Simulation summary

We ran PBEsol on TaCo (space group P-6m2) (remark: doubtful) and found that its density of electronic states g(E) within roughly 0.2 eV on either side of the Fermi level is 1.429 states/eV per atom.
When WTiO4 (space group Cmmm) (ε_[001] = +0.5%, uniaxial) is calculated with PBE, the density of electronic states g(E) within roughly 0.2 eV on either side of the Fermi level is 0.642 states/eV per atom, the total energy per atom referenced to zero strain is 0.206 meV atom⁻¹ and the uniaxial tensile stress (negative in compression) is 1.343 GPa.